Calculations on ordered Mo0.5W0.5Co4Pt (space group P-4m2) (periodic 1/1 multilayer) with GGA-PBEsol yield a mean atomic volume of 11.6 Å^3/atom.

With DFT-LDA, we obtain for the Zr-Ti-Ag compound Zr2Ti2Ag (space group Cmmm) (periodic 1/1 multilayer) (remark: doubtful: it includes the strain energy of another functional's geometry) a formation energy of 0.02 eV/atom.

With r²SCAN, we obtain for SrMgNiPdSi2 (space group P2/c) (periodic 2/2 multilayer) a calculated electronic band gap of 0.00 eV.

Calculations on CuHg2BSe4 (space group I-4) with GGA-PBEsol yield a power reflection coefficient at 589 nm of 40.26 %, a refractive index at a wavelength of 589 nm of 3.499, a k (589 nm) of 1.786, a refractive index at a wavelength of 193 nm of 1.766 and a k (193 nm) of 1.788.

Calculations on the Hf-Ni-Ag-Hg compound Hf2Ni8AgHg (space group P-4m2) (periodic 1/1 multilayer) with SCAN (remark: doubtful: it includes the strain energy of another functional's geometry) yield a formation energy of -0.33 eV/atom.

With GGA-PBEsol, we obtain for the lanthanum iron ruthenium germanide La2FeRuGe2 (space group P2_1/m) (periodic 2/2 multilayer) a mean atomic volume of 20.6 Å^3/atom.

With GGA-PBEsol, we obtain for the Ti-Ga-Ru-Ir compound TiGaRuIr (space group F-43m) (periodic 1/1 multilayer) a formation energy of -0.79 eV/atom.

With GGA-PBEsol, we obtain for YGa2Sb (space group P4/mmm) a D(E) averaged from about 0.4 eV below to about 0.4 eV above EF of 0.379 states/eV per atom.

With GGA-PBEsol, we obtain for ordered Al0.5Ga0.5N (space group P3m1) (periodic 2/2 multilayer) a hole eff. mass (directional harmonic avg.) of 0.630 mₑ, a G_VRH of 113.3 GPa, a Hill-averaged Young's modulus of 284.9 GPa, a Poisson's ratio νH in the Hill approximation of 0.257, a Vickers hardness HV from an empirical formula of 17.11 GPa and an aggregate compressional wave velocity VP of 8.550 km s⁻¹.

Calculations on the Ca-Cu-Sn compound CaCu2Sn2 (space group C2/m) with HSE12s yield a D(E) averaged from about 0.4 eV below to about 0.4 eV above EF of 0.297 states/eV per atom.

With MEAM (force field), we obtain for the Fe-Co-Ni compound FeCo2Ni2 (space group P4/n) (periodic 2/2 multilayer) a mean atomic volume of 11.2 Å^3/atom.

With r²SCAN, we obtain for ordered Cd0.5Hg0.5Te (space group P3m1) (periodic 1/1 multilayer) a mass density of 6.654 g cm⁻³, an average nearest-neighbour interatomic distance of 2.842 angstrom, a lattice parameter a of 4.640 angstrom, a c-axis lattice parameter of 7.606 angstrom, an avg. distance from Cd to its 4 NNs of 2.842 angstrom and an avg. distance from Hg to its 4 NNs of 2.848 angstrom.